Simulation summary

PET-OMat-S (machine-learned potential) run on BaY2Si6 (space group R-3m) finished: arithmetic mean of the Voigt and Reuss shear moduli = 15.92 GPa, VRH Young's modulus = 44.14 GPa, second-order elastic constant C11 = 88.57 GPa, second-order elastic constant C12 = 82.40 GPa, second-order elastic constant C13 = 39.59 GPa, second-order elastic constant C33 = 91.65 GPa
HSE06 run on orthorhombic BaSrAlGe (space group Amm2) finished: lowest q = 0 optical phonon frequency ν_opt (minus sign if imaginary) = 80.37 cm^-1
PBEsol run on Cs2BiOF5 (space group I4mm) finished: arithmetic mean of the Voigt and Reuss shear moduli = 4.57 GPa, VRH Young's modulus = 12.11 GPa, second-order elastic constant C11 = 18.78 GPa, second-order elastic constant C12 = 9.08 GPa, second-order elastic constant C13 = 8.09 GPa
HSE06 run on tetragonal Cu2InBSe4 (space group I-4) finished: theoretical electronic band gap = 1.8 eV
PBEsol run on tetragonal FeMn4Ni4 (space group I4/mmm) (remark: not the ground state; doubtful) finished: atomic volume = 10 Å^3/atom
LDA run on trigonal MgAs2O6 (space group P-31m) finished: theoretical electronic band gap = 3.4 eV
PBEsol run on NaCaCdInBr6 (space group R3) finished: atomic volume = 31 Å^3/atom
HSE06 run on orthorhombic Sc2HfS4 (space group Cmmm) finished: lowest q = 0 optical phonon frequency ν_opt (minus sign if imaginary) = 101.2 cm^-1